Simulation summary

Crystal & Symmetry & Method & Remark & Result \\
\hline
BHf$_2$In & R-3m & DFT (r2SCAN) & - & imaginary part of the dielectric constant due to interband transitions at 3 eV 14; imaginary part of the dielectric constant due to interband transitions at 5 eV 5.1 \\
BaMgS2 & Cmcm & r²SCAN+rVV10 & - & modulus of the magnesium nuclear quadrupole coupling e²Qq/h 3.43 MHz; highest Mg NQR frequency 0.995 MHz \\
Ir$_2$O$_5$ & C2/c & DFT (r2SCAN) & - & K$_0$ 191 GPa \\
CuGa$_2$LaPd$_2$ & Cmmm & DFT (r2SCAN) & - & 44 component of the elastic stiffness tensor in Voigt notation 47.2 GPa; 55 component of the elastic stiffness tensor in Voigt notation 51.2 GPa; 66 component of the elastic stiffness tensor in Voigt notation 31.2 GPa \\
Cl$_2$O$_4$Sr & Ccce & r²SCAN+rVV10 & - & ⟨V$_{Bader}$⟩(Sr) 16.5 Å^3; ⟨V$_{Bader}$⟩(Cl) 17.1 Å^3; ⟨V$_{Bader}$⟩(O) 14.2 Å^3 \\
AlTa4S8 & P63/mmc & DFT (r2SCAN) & - & calculated band gap in the presence of spin-orbit coupling 0.00 eV \\
GaSbTe2 & R-3m & r²SCAN+rVV10 & - & formation energy from the elements -0.13 eV per atom \\
TiRhIr6 & Fm-3m & DFT (r2SCAN) & - & Ti 3d partial density of states at the Fermi level per eV per Ti atom 0.40; Rh 4d partial density of states at the Fermi level per eV per Rh atom 0.68; Ir 5d partial density of states at the Fermi level per eV per Ir atom 0.63 \\
Bi$_2$Cs$_3$NdTe$_6$ & C2/m & r²SCAN+rVV10 & 4f levels left out & calculated bandgap 2.06 eV \\
Ge$_4$Y$_3$ & Cmcm & DFT (r2SCAN) & - & ⟨V$_{Bader}$⟩(Y) 16.5 Å^3; ⟨V$_{Bader}$⟩(Ge) 26.4 Å^3 \\
Ag$_3$CuS$_2$ & I4$_1$/a & r²SCAN shifted to the HSE06 gap & - & refractive index extrapolated to infinite wavelength 2.84; optical dielectric constant 8.08; refractive index at 589 nm 3.33; long-wavelength refractive-index anisotropy 0.057; Δn(589 nm) 0.214; absorption threshold for vertical transitions at α = 1 μm⁻¹ 2.12 eV \\
Ga$_3$SiSr$_3$ & C2/m & DFT (r2SCAN) & - & Fermi-level density of states 0.44 per eV per atom \\